Computed values

Al (space group Fm-3m), Mn-O pair (Mn on Al's site and interstitial O), 108-site supercell by RPBE on rescaled r²SCAN geometries (remark: not checked against measurements; takes r2SCAN's k-mesh correction, which is too large for this functional; may not be converged with the k-mesh) -> maximum binding energy among the configurations examined (attraction positive) 0.051 eV
gas-phase abstraction reaction of H atoms with SiH3I to give SiH3 and HI by ωB97X-D3(BJ) -> change in entropy from reactants to products at 298 K and 1 bar 38.4 J/(mol K), ΣZPE(products) − ΣZPE(reactants) 3.1 kJ mol⁻¹
pristine W(110), reaction Hf(NMe2)4 → C8H23HfN4* + H* (by C-H scission; Hf(NMe2)4 = tetrakis(dimethylamido)hafnium) at a full inhibitor layer of 1,2,4-triazole (bound by triazole → C2H3N3*; 2.7 per nm²), slab cell with a surface area of 1.48 nm² by optB88-vdW//r²SCAN+rVV10 (remark: not checked against measurements) -> energy of the transition state with respect to the separated reactants -1.21 eV, surface reaction barrier starting from the adsorbed state 0.31 eV, transition-state energy difference between the inhibited and uninhibited surfaces (inhibited − uninhibited, each at its best site) 1.72 eV, ΔEr for forming the adsorbed products from the non-interacting reactants -1.73 eV
GaN, cadmium–hydrogen defect pair (Cd_{Ga}–H_{i}), charge 0, Cs symmetry, local vibrational mode: the highest of 4, mainly a stretch of N-H by DFT-r2SCAN -> single-mode anharmonic fundamental ν01 3147 cm⁻¹, anharmonic first-overtone frequency 6126 cm⁻¹, anharmonic fundamental wavenumber with deuterium substituted for hydrogen 2328 cm⁻¹, frequency ratio r = ω_H/ωD including anharmonicity 1.352, percentage change in wavenumber from harmonic to anharmonic -4.9 %
normal Hf-O bond near the interface of a-HfO2 on a-InGaZnO4, 2.3 Å into the amorphous HfO2 from interface 1, total charge 0, reaction: Hf-O + H2 → Hf-H + H-O by r²SCAN + harmonic transition-state theory (remark: one path at one site in one model; only H's modes are counted; no tunnelling; not checked against measurements) -> hydrogen/deuterium rate ratio of the forward reaction at 125 °C 2.7, hydrogen/deuterium rate ratio of the forward reaction at 400 °C 2.1, kH/kD for the reverse reaction at 125 °C 3.0, kH/kD for the reverse reaction at 400 °C 2.1
amorphous SiO2 with 4.1 OH sites per square nanometer on which Ru(PhEt)(Et-chd) has chemisorbed by Ru-O bond formation and H transfer from surface O-H to the Et-chd ligand, reaction Ru(PhEt)(Et-chd·H)* + H2 → RuH(PhEt)* + Et-chd·H2, slab cell with a surface area of 1.45 nm² by r²SCAN+rVV10 (remark: not checked against measurements; a higher saddle may lie on the way; a lower path may exist; one patch of a glass that a learned potential made; the precursor's own reaction is doubtful; the slab has a lower form) -> surface reaction barrier starting from the adsorbed state 0.72 eV, energy of the transition state with respect to the separated reactants 0.65 eV
monoclinic HfO2, nickel in an interstitial position, +3 charge state, S = 1/2, symmetry close to C1 by r²SCAN on HSE06 geometries -> summed spin population Σρ(Hf) 0.00 electrons, summed spin population Σρ(Ni) 0.85 electrons, summed spin population Σρ(O) 0.14 electrons
associated pair of B-on-Al and Sc-on-Al defects in wurtzite AlN, located at the 180° domain wall with wall plane (21-30), kinked IDB*, kink spacing 2½ cells, migrating by kink motion, charge state 0, defect at fractional coordinates (0.333, 0.667, 0) and (-0.333, 0.333, -0.5) of the nonpolar parent cell, one defect per 82 Å² of wall by r²SCAN on r²SCAN+rVV10 geometries (remark: not checked against measurements) -> overall migration barrier of the domain wall past the defect in the easier direction 1.188 eV, overall energy barrier for the domain wall to pass the defect, harder direction 1.339 eV, clean-wall barrier for an equal wall area 1.027 eV
Cl_O in low-density a-InGaZnO4 (5.24 g/cm³) by DD-PBE0 (remark: a learned potential made the glass; not checked against measurements; some of its traps are shallow in r2SCAN, and may ionise in a larger cell) -> standard deviation of the (+1/-1) charge transition level over sites 0.22 eV
a-InGaZnO (In:Ga:Zn = 1:2:1), O atom (neighbours Ga at 1.85 Å (which has 4 O), Ga at 1.97 Å (5 O), In at 2.10 Å (5 O)), sample 2, generated by quenching, no defect introduced, smeared by 1 eV, energy axis anchored to the peak position measured for ZnO by r²SCAN with half a core hole (remark: such values missed their lab check; a learned potential made the glass) -> E_onset (O K-edge, σ = 0.25 Mb) 532.42 eV, centre of gravity of the oxygen K-edge X-ray absorption spectrum over 528–548 eV 538.82 eV, photon energy hν of the single maximum in the O K-edge photoabsorption cross-section 537.0 eV
C11b MoSi2(110) / CsCl-type RhAl(110) junction, bottom-up sequence, lattice matching 8:11 (surface cells), largest strain 2.2%, in-plane rotation of close-packed rows 13° per successive crystal by DFT-r2SCAN (remark: an idealized interface) -> interlayer spacing (between the lower MoSi2 and the upper RhAl) 2.32 Å, minimum interatomic distance d_min(Si–Al) from the lower MoSi2 slab to the upper RhAl slab 2.55 Å, minimum interatomic distance d_min(Si–Rh) from the lower MoSi2 slab to the upper RhAl slab 2.40 Å, minimum interatomic distance d_min(Mo–Al) from the lower MoSi2 slab to the upper RhAl slab 2.54 Å, minimum interatomic distance d_min(Mo–Rh) from the lower MoSi2 slab to the upper RhAl slab 2.51 Å
aqueous cleavage of the Si-O bond of SiF3-OSO2OH (a cluster model of SiO2 in sulfuric acid) by HF, 3 additional explicit water molecules, 1 M etchant, associative mechanism by ωB97M-V/SMD//B3LYP-D4 (remark: this method missed its lab check) -> largest free energy barrier at 25 °C measured from the reactants or any preceding minimum 19.3 kJ mol⁻¹, lg(k/s⁻¹) per bond from Eyring theory at 25 °C and c(etchant) = 1 mol/L 9.4
La2Zn17 (space group R-3m), r²SCAN geometry by LAK -> G/A (ballistic) across (0001) 0.355 ×10¹⁵ S/m², G/A (ballistic) across (10-10) 0.343 ×10¹⁵ S/m², G/A (ballistic) across (11-20) 0.337 ×10¹⁵ S/m², G/A (ballistic) across (10-11) 0.346 ×10¹⁵ S/m²
a-HfO2/a-InGaZn4O7 interface with a nearby oxygen vacancy, 2.9 Å into the amorphous InGaZn4O7 from interface 2, total charge 0, reaction: the O vacancy + H2 → 2 H on its cations by DFT-r2SCAN (remark: one path at one site in one model; the reactants have a lower arrangement; not checked against measurements) -> ETS − EIS 0.43 eV, ΔE_rxn -1.00 eV
As-substituted 2H-MoSe2 (P63/mmc, 2.08% of Se replaced, N_As = 6.7×10²⁰ cm⁻³), non-SOC calculation, bulk layered phase, ordered array of charge-neutral dopants, undoped lattice constants from r2SCAN+rVV10 by LAK on r²SCAN+rVV10 geometries (remark: the same calculation in HSE06 missed its lab check; the sampled k-points may miss some valleys) -> optical effective mass for the same hole doping modelled by a uniform neutralising background instead of dopants 0.993 m_e, unscreened plasma energy Ep of the host crystal with the same hole density compensated by jellium instead of dopant ions 0.967 eV
dissociative attachment of a free electron to CoF2(NH2) (gas phase, products CoF(NH2)⁻ and F) by r²SCAN-D4//ωB97X-D3(BJ) (remark: not checked against measurements) -> thermochemical reaction threshold ΔE(0 K) 2.45 eV
the gas-phase dissociation CoF4 → CoF3 + F by PBE0-D3(BJ)//ωB97X-D3(BJ) (remark: not checked against measurements) -> BDE at 0 K 1.71 eV
single Ir adatom at a close-packed step of Mo(110) by transition-state theory on r²SCAN+rVV10 (remark: this method missed its lab check on barriers; the slab's magnetism may be an artefact) -> rate constant k(25 °C) per path for hops along the step's lower edge 4.6 s⁻¹, rate constant k(100 °C) per path for hops along the step's lower edge 990 s⁻¹, rate constant k(250 °C) per path for hops along the step's lower edge 460000 s⁻¹, rate constant k(400 °C) per path for hops along the step's lower edge 1.4e+07 s⁻¹
gas-phase dissociative electron attachment e⁻ + SiMe2(NHMe) → SiMe2⁻ + NHMe by r²SCAN-D4//ωB97X-D3(BJ) (remark: not checked against measurements) -> thermochemical reaction threshold ΔE(0 K) 2.60 eV
tetragonal-phase (P4mm) PbTiO3(001) with RuO2-terminated SrRuO3(001) top and bottom contacts shorted together, 17 cation planes thick, ending in PbO, cubic perovskite SrRuO3 strained to fit the film, abrupt single-domain model, with Ba in place of all the outermost cations at its top interface, polarized toward the top interface by r²SCAN+rVV10 (remark: the same calculation in HSE06 missed its lab check; carriers spilled into the film in r2SCAN+rVV10, so barriers and fields reflect a pinned band edge, not the interface) -> electron SBH at the interface on the tail side of the polarization vector 1.16 eV, electron Schottky barrier height with polarization pointing toward the interface -0.26 eV, hole barrier height for polarization directed away from the interface 0.77 eV, p-type SBH (polarization into the interface) 2.19 eV
1T-HfS2, chromium-for-hafnium substitution, atoms exchanged with reservoirs of the pure elements by r²SCAN+rVV10 with HSE06 band edges (remark: not checked against measurements) -> defect formation enthalpy with the Fermi energy at midgap 3.01 eV, equilibrium charge state for a mid-gap Fermi level -1 e
cubic diamond (C), hydrogen in an interstitial position by DFT-HSE06 (remark: not checked against measurements) -> full width at half maximum of the emission band at 300 K for electron capture at charge +1 0.89 eV
F_O defect in a-In-Ga-Zn-O with a cation ratio of In:Ga:Zn = 1:3:6, parent site O, CN = 3: Ga (1.83 Å), Zn (2.04 Å), In (2.13 Å) by HISS (remark: a learned potential made the glass; not checked against measurements; one site in one model) -> ΔE for filling V_O with ½F2 (q = 0 → +1, EF = E_CBM, negative if favorable) -4.57 eV, ΔE for filling V_O with ½F2 (q = +2 → +1, EF = E_CBM, negative if favorable) -4.89 eV
the reaction SiCl2F2* → SiCl2F* + F* on Si-terminated CoSi2(111) by rev-vdW-DF2 (remark: not checked against measurements) -> ΔE_rxn (species adsorbed separately) -0.51 eV
Al3Sc (space group Pm-3m), chlorine in an interstitial position, a further low-energy site, Cl surrounded by 3 Al and 1 Sc, offset 1.67 Å from the closest undisplaced Al position by RPBE on rescaled r²SCAN geometries (remark: not checked against measurements) -> relative energy (above r2SCAN's most stable site, which has Cl next to 4 Al and 2 Sc, host Al displaced off the lattice sites; without zero-point energy) 0.04 eV
LiNbO3-type LiO3Ta, silicon-for-tantalum substitution, atoms exchanged with reservoirs of the pure elements by rev-vdW-DF2 with HSE06 band edges (remark: not checked against measurements) -> defect formation enthalpy with the Fermi energy at midgap 2.82 eV, equilibrium charge state for a mid-gap Fermi level -1 e
polar orthorhombic (space group No. 29) HfO2 co-substituted with La (3.12% of cation sites) and Al (3.12% of cation sites) plus compensating O-site vacancies (1.56% of O sites), stress-free, Hf30LaAlO63 SQS supercell, one configuration by DFT (LDA) (remark: not checked against measurements) -> mean high-frequency relative permittivity 5.13
O interstitial in amorphous Ga-Zn-O (Ga:Zn = 1:1), at a site where it rests at charge 0 as a peroxide ion, with O bonded to Zn at 1.99 Å, Ga at 2.01 Å, and O bonded to Ga at 1.89 Å by DFT-HSE06 (remark: a learned potential made the glass; not checked against measurements, and a related check on crystals missed; the RPA puts such levels lower in energy; one site in one model; includes a lasting rearrangement of the glass) -> (0/2-) transition level below the conduction band 1.35 eV
one Na atom on a free-standing trigonal-prismatic (1H) MoS2 monolayer with two adjacent S top-bottom pairs missing by RPBE on r²SCAN+rVV10 geometries (remark: the same calculation in r2SCAN+rVV10 missed its lab check) -> ETS (through-sheet penetration, free atom = 0) 1.91 eV, ETS for penetration vs. adatom on the pristine sheet 2.78 eV
the gas-phase dissociative ionization e⁻ + ZrBr → Zr + Br⁺ + 2 e⁻ by PBE0-D3(BJ)//ωB97X-D3(BJ) (remark: not checked against measurements; includes a large, rough spin-orbit shift; a ground state's spin is unsure; an atom's spin-orbit lowering may be too small) -> thermochemical reaction threshold ΔE(0 K) 16.13 eV
H-occupied O vacancy in amorphous In-Si oxide with In:Si = 5:1, 0 charge state, H–In bond lengths 2.05 Å and 2.08 Å, shortest H···O distance 2.65 Å by DFT-r2SCAN (remark: a learned potential made the glass) -> Bader charge of H -0.49 e
Be-doped rock-salt MgO (4 Be replacing Mg in 16 formula units), (111) thin film with +2% in-plane biaxial strain, single quasirandom configuration, P1 space group by DD-PBE0 on r²SCAN+rVV10 geometries (remark: not checked against measurements; for one orientation of the dopants) -> computed Eg 7.57 eV